| crystal | symmetry | case | theory | remark | result |
|---|---|---|---|---|---|
| Ti at a Σ = 19 (116)[1-10] symmetric tilt GB in body-centred cubic Mo | - | most favorable segregation site, 1 solute per 0.61 nm² | r²SCAN | - | minimum Ti-Mo distance from the solute 2.61 Å; Bader charge on the Ti solute atom 1.26 e; atomic volume of the Ti solute (Voronoi) 20.2 Å^3 |
| CuAu-ordered Ga0.5Al0.5As | - | Li_i, ordered alloy, under the most favorable growth conditions for the defect, Δμ_Li = -0.87 eV relative to the elemental phase | r2SCAN with HSE06 band edges | a lower state may be missing; not checked against measurements | E_f(q = +1, EF = E_VBM) -0.47 eV; energy of defect formation with the Fermi level at the gap centre 0.46 eV |
| interstitial O in non-crystalline InGaZnO4 | - | site relaxing to an O–O peroxide dimer in the 0 charge state, with neighbors Ga at 1.88 Å and Zn at 2.07 Å on one end, two Zn at 2.00 and 2.22 Å on the other | HSE | a learned potential made the glass; not checked against measurements, and a related check on crystals missed; a single hole may be bound too weakly; one site in one model | (0/-) thermodynamic transition level below the conduction band edge 0.61 eV; (0/-) thermodynamic transition level above the valence band edge 1.97 eV |
| In2O3 (Ia-3) doped on O sites at an atomic ratio Cl/(Cl + O) = 4.17% (1.9×10²¹ cm⁻³) | - | periodic dopants in the neutral charge state, lattice vectors of the r2SCAN-relaxed undoped host, spin-orbit effects omitted | TASK on r2SCAN geometries | not checked against measurements | rigid-band Fermi level above the CBM of the pristine host at the same electron density 1.593 eV; DOS at the Fermi level in the rigid-band approximation (undoped host, same electron density) 2.4e+21 per eV per cm³ |
| SiBCN (amorphous, 8 at% H, model formula Si28B24N54C8H10) | - | one H2 molecule, guest in the most stable position of one cell, its centre 3.01 Å from the nearest atom of the empty glass, nearest guest–host pair H–N at 2.64 Å | r2SCAN on r2SCAN+rVV10 geometries | not checked against measurements; the glass is a bond-switching model; for the intact gas, which may also react with the glass | solution energy (relative to the free gas, negative if bound) -0.08 eV |
| amorphous Si3N4 surface with 4.3 NH2 nm⁻² and 4.3 NH nm⁻² | - | reaction butanal → C4H8O* (in which the surface's Si-N bond parts), surface cell area 1.16 nm² | optB88-vdW//r2SCAN+rVV10 | not checked against measurements; its edge-sharing tetrahedra may be unusually reactive; one patch of a glass that a learned potential made; the slab has a lower form | ΔE_rxn (separated reactants → adsorbed products) -1.55 eV |
| dissociative electron capture by ZrS to give Zr + S⁻ in the gas phase | - | - | r2SCAN-D4//ωB97X-D3(BJ) | not checked against measurements; a ground state's spin is unsure; an atom's spin-orbit lowering may be too small | thermodynamic threshold (T = 0 K) 3.73 eV |
| gaseous Fe(allyl) | - | name: (allyl)iron | ωB97X-D3(BJ) | a ground state's spin is unsure | shortest center-to-ligand Fe-C distance 2.209 Å; longest Fe–C distance from the central atom to a ligand 2.220 Å |
| a regular Si-N bond near the interface of nitrided SiO2 on the polar faces of 4H-SiC | - | 0.3 Å into the amorphous SiO2 from interface 1, the Si face, (0001), of 4H-SiC against nitrided SiO2, total charge 0, reaction: Si-N + H2 → Si-H + H-N | HSE | one path at one site in one model; more than one step, with one saddle converged; not checked against measurements | forward energy barrier 1.88 eV; Ea,rev 1.18 eV |
| 3R-molybdenum disulfide | - | F_i | DD-RSH-CAM | a lower state may be missing; this method missed its lab check | q_max (stable charge states) 1 e; lower limit of the stable charge states -1 e |
| amorphous SiO2 surface with an OH density of 4.1 nm⁻² | - | reaction O-H* + Hf(NO3)4 → O-Hf(NO3)3* + HNO3 at a full inhibitor layer of acetic acid (bound by AcOH + OH* → C2H3O2* + H2O; 3.4 per nm²), surface cell area 1.45 nm² | ωB97M-V//r2SCAN+rVV10 | not checked against measurements; one patch of a glass that a learned potential made; the slab has a lower form | TS energy relative to separated reactants 0.12 eV; barrier height measured from the adsorbed state 1.66 eV; ΔETS = ETS(with inhibitor) − ETS(without inhibitor), best site on each surface 0.67 eV; ΔE_rxn (separated reactants → adsorbed products) 0.05 eV; ΔE_rxn (separated reactants → separated products) -0.07 eV |
| AlMe3 adsorbed on fluorinated bixbyite In2O3(111), with 3.4 bridging F per nm² | - | coverage 0.56 per nm², reacted: split into AlC2H6 (on F) and CH3 (on O), 1 Al-C bond opened | r2SCAN+rVV10 | not checked against measurements; electrons probably enter the slab's conduction band, so it's sensitive to the cell and method; counts from the monomer, though the vapour can be largely dimers; other products may be lower | reactive adsorption energy from the gas (negative if exothermic) -2.34 eV |
| gaseous AlH(OSiH3) | - | name: hydrido(siloxo)aluminium | ωB97M-V//ωB97X-D3(BJ) | not checked against measurements | vertical IE 7.81 eV; adiabatic ionization energy 6.87 eV; vertical electron affinity 0.97 eV; AEA 1.41 eV; vertical detachment energy of the anion 1.89 eV |
| CN/Cu(111), clean surface | - | undissociated, 1.14 molecules/nm² | rev-vdW-DF2 | - | shortest adsorbate–surface C–Cu distance 2.05 Å |
| Si(111) with a full layer of Cl, one on each top Si atom | - | etch step H(g) → H (on the site's own Si), with the surface's Si-Si (the named bond) parted (the first reaction of H• near the Si-Si back bond of (*Si)2SiCl2; once the site has reacted with 1 Cl2), 1.15 nm² supercell | rev-vdW-DF2//r2SCAN+rVV10 | not checked against measurements; an adsorbed atom starts beneath the surface; includes the strain of a crowded layer; its electronic state is in doubt; the path was followed in a higher electronic state | ΔE_rxn (separated reactants → product) -2.58 eV |
| gas-phase oxidative addition Rh(C2H4)2(acac) + H2 → RhH2(C2H4)2(acac) | - | acac: acetylacetonate | ωB97X-D3(BJ) | - | product H-H distance (bond broken in the reaction) 2.07 Å; H–H Mayer bond order in the product (cleaved bond) 0.00; d(Rh–H) of the new bond in the product 1.53 Å; MBO of the newly formed Rh–H bond in the product 0.87; Hirshfeld charge of the rhodium atom in the product 0.38 e |
| bare WC(0001), ending in W | - | tetrakis(dimethylamido)hafnium adsorbed, surface cell area 0.88 nm² | RPBE//r2SCAN+rVV10 | not checked against measurements | adsorption energy for molecular (undissociated) adsorption, negative if favourable -0.21 eV |
| OH-terminated amorphous HfO2 (6.7 OH nm⁻²) | - | C atom (in C4H10Al; bonded to 2 H, C and Al; one of 2 alike) of the adsorbed product of the step O-H* + AlEt3 → O-AlEt2* + C2H6, coverage = 0.84/nm2 | HSE06 ΔSCF on r2SCAN+rVV10 geometries | not checked against measurements; one small patch, and a learned potential made the glass; the product may have lower forms | core-level shift (CLS) of C 1s relative to carbon bonded to 2 H, one C and one Al in the free AlEt3 molecule -1.79 eV |
| amorphous In2O3 with an amorphous HfO2 overlayer | - | O atom (bonded to 3 Hf at 2.08 to 2.48 Å and 1 In at 2.21 Å; 2.4 Å into the amorphous HfO2 from the interface) in a stack | PBEsol ΔSCF on HSE06 geometries | atoms' shifts narrowly missed their lab check; one small model of the interface; includes this model's interface dipole | ΔBE(O 1s) vs. the amorphous In2O3 interior mean 0.14 eV; O 1s XPS shift (initial-state part, referenced to the average peak position inside the amorphous In2O3 film) -0.23 eV; final-state screening component of the O 1s XPS shift from the mean line in the bulk-like region of the amorphous In2O3 0.37 eV |
| titanium (Ti) | P63/mmc | C at a vacancy trap site, vacancies in thermal equilibrium, CH4 and H2 partial pressures of 1 bar each, neglecting compound formation | RPBE on rescaled r2SCAN geometries | not checked against measurements; a site further from the vacancy may bind it more | log10 of the carbon solubility (atoms per host atom) at 100 °C -13.4; log10 of the carbon solubility (atoms per host atom) at 400 °C -4.8 |
| P21/c monoclinic phase of Hf0.5Zr0.5O2 with Ti dopants occupying 12.5% of cation sites | - | film constrained in plane to the (001) net of the polar phase, biaxially strained by 0%, own lowest-energy orientation, alloy modeled by one Hf14Zr14Ti4O64 SQS | r2SCAN+rVV10 | not checked against measurements | pseudocubic short-axis length 4.996 Å; intermediate pseudocubic lattice parameter 5.223 Å; maximum pseudocubic lattice parameter 5.236 Å |
| gas-phase reaction InH2(NHtBu) → InH + tBuNH2 | - | - | r2SCAN-D4//PBE0-D3(BJ) | not checked against measurements | enthalpy of activation, ΔH‡, at T = 298 K for one step 176.0 kJ mol⁻¹ |
| aqueous conversion of [Cu(C2H5O7P2)(H2O)4]⁻ (distorted square pyramidal, doublet, ligand bound by 1 phosphoryl O, protonated at alcohol O and phosphoryl O) to [Cu(C2H5O7P2)(H2O)3]⁻ (trigonal bipyramidal, doublet, ligand bound by 2 phosphoryl O, protonated at alcohol O and phosphoryl O) | - | balanced by liquid water; ligand, in any protonation state: 1-hydroxyethane-1,1-diphosphonate | ωB97M-V/SMD//B3LYP-D4 with no outer waters | not checked against measurements | standard Gibbs free energy change at 25 °C -14.1 kJ mol⁻¹ |
| clean (100)-oriented TiN surface | - | surface Ti atom (bonded to 5 N, and to Cl of the adsorbate; 0.1 Å above the adsorbate-free surface's top heavy atom; one of 2 alike) beside reacted Cl2 (split into 2 × Cl (on Ti)), coverage = 0.86/nm2 | PBEsol ΔSCF on r2SCAN+rVV10 geometries | its lab check passed, but had no case like this; other products may be lower | Ti 2p3/2 chemical shift referenced to the substrate's own Ti 2p3/2 line 0.51 eV |